Simulation summary

| compound | space group | method | result |
|---|---|---|---|
| Ca2Ag4ZnGa3 | P-4m2, no. 115 | DFT-r2SCAN | lightness in the CIE L*a*b* color space 91; CIE a* -1; CIE b* 6; CIELAB chroma 6 |
| Co3Pt2Ga8 | Cmmm | DFT-r2SCAN | mean atomic volume 14.9 Å³ per atom |
| LaP5O14 | P1 | DFT-r2SCAN | average La Bader charge 2.43 e; average P Bader charge 3.88 e; average O Bader charge -1.56 e |
| TlCu3S3 | Pm-3n, no. 223 | DFT-r2SCAN | ε2^inter(0.5 eV) 31; ε2^inter(0.75 eV) 20; ε2^inter(1 eV) 12; ε2^inter(1.25 eV) 7.1; ε2^inter(1.5 eV) 3.5; ε2^inter(2 eV) 1.3 |
| La2Pd3Cu2 | Cmcm, no. 63 | DFT-r2SCAN | width of the energy range where the principal components of Re ε differ in sign 0.00 eV; mean imaginary dielectric constant ε₂ due to interband transitions at wavelengths of 800 to 2500 nm 35 |
| Fe2Si2O7 | P2_1/c, no. 14 | r2SCAN+U | mean atomic volume 15.1 Å³ per atom |
| PbMgNiO4 | Imma, no. 74 | r2SCAN+U | lead 6s occupation number per atom 0.9; Pb 6s-band center vs. VBM (occupied states) -7.58 eV; lead 6p occupation number per atom 0.9; Pb 6p-band center vs. VBM (occupied states) -4.22 eV; nickel 3d occupation number per atom 8.2; Ni 3d-band center vs. VBM (occupied states) -2.61 eV |
| LaBTeO5 | Pbca, no. 61 | DFT-r2SCAN | tellurium 5s occupation number per atom 1.4; Te 5s-band center vs. VBM (occupied states) -8.08 eV; tellurium 5p occupation number per atom 1.9; Te 5p-band center vs. VBM (occupied states) -4.04 eV; oxygen 2p occupation number per atom 4.9; O 2p-band center vs. VBM (occupied states) -2.43 eV |
| Cs2SiB4S9 | C2, no. 5 | r2SCAN+rVV10 | calculated Eg 2.63 eV |
| Ba2RuPdGa6 | R-3m, no. 166 | DFT-r2SCAN | barium 5p occupation number per atom 5.9; Ba 5p-band center vs. EF (occupied states) -13.91 eV; ruthenium 4d occupation number per atom 7.6; Ru 4d-band center vs. EF (occupied states) -2.52 eV; palladium 4d occupation number per atom 9.3; Pd 4d-band center vs. EF (occupied states) -3.73 eV |
| RbSbH2Cl8 | P-1, no. 2 | r2SCAN+rVV10 | ΔE_hull 32 meV atom⁻¹; cohesive energy of the solid 2.65 eV per atom; crystallographic density Dx 2.55 g/cm3; formation energy with SOC -1.086 eV per atom |
| C12H18Cu4I4N4 | P-1 | r2SCAN+rVV10 | elastic tensor component C45 -3.9 GPa; elastic tensor component C46 6.1 GPa; elastic tensor component C56 -3.7 GPa |
| Mn3O4F2 | C2/m, no. 12 | r2SCAN+U | average Mn Bader charge 1.97 e; average O Bader charge -1.10 e; average F Bader charge -0.76 e |
| BaRhGa2 | Pmmn, no. 59 | DFT-r2SCAN | plasma frequency 3.75 eV; rms Fermi velocity ⟨v_F²⟩^(1/2) 4.57 ×10⁵ m/s; ρλ 16.8 ×10⁻¹⁶ Ω m²; minimum plasma frequency 2.07 eV; largest intraband plasma frequency 4.90 eV; ρ × λ (best axis) 10.7 ×10⁻¹⁶ Ω m² |
| C3H3F3NNaO3S | Pnma, no. 62 | r2SCAN+rVV10 | electron effective mass m* 4.80 m_e |
| C6H18B10O2 | P-1, no. 2 | DFT-HSE06 | calculated Eg 6.68 eV |
| Mg4HfZn5 | P4/mmm | DFT-r2SCAN | ΔEf -0.11 eV per atom |
| Rb2NaPuOF5 | I4mm, no. 107 | r2SCAN+U | closest Pu–O contact distance 1.94 Å; closest Pu–F contact distance 2.24 Å; closest Na–F contact distance 2.26 Å; closest Rb–F contact distance 3.13 Å |
| Ca2Pt3InAl4 | P-4m2, no. 115 | DFT-r2SCAN | reflectance at 450 nm 58 %; reflectance at 550 nm 67 %; reflectance at 633 nm 69 %; reflectance at 650 nm 69 % |
| La3AlTiSe7 | P63 | r2SCAN+rVV10 | lanthanum 5d occupation number per atom 1.8; lanthanum 4f occupation number per atom 0.2; La 4f-band center vs. VBM (occupied states) -2.59 eV; aluminum 3p occupation number per atom 1.6; titanium 3d occupation number per atom 2.8; Ti 3d-band center vs. VBM (occupied states) -1.72 eV |
| KLiPuO3 | P2_1/m, no. 11 | r2SCAN+U | oxygen 2p occupation number per atom 4.9; O 2p-band center vs. VBM (occupied states) -2.90 eV |
| Rb2K2V2O7 | C2/m, no. 12 | DFT-r2SCAN | m*_DOS (electrons) 5.4 m_e; effective density of states in the conduction band at 300 K 3.2e+20 cm^-3; energy separation to the next conduction band 0.01 eV; mh 6.7 m_e; valence-band density-of-states effective mass 5.1 m_e; effective DOS Nv (T = 300 K) 2.9e+20 cm^-3 |
| YFePdSi2 | I-4m2 | DFT-r2SCAN | closest Fe–Si contact distance 2.39 Å; closest Pd–Si contact distance 2.39 Å; closest Y–Si contact distance 3.13 Å |
| SrB2Se4 | R-3, no. 148 | r2SCAN+rVV10 | linear pressure coefficient of Eg -127 meV/GPa; calculated ∂Eg/∂(ln V) 3.00 eV; calculated change in the smallest direct energy gap per unit volumetric strain 3.00 eV; bulk modulus B 23.5 GPa |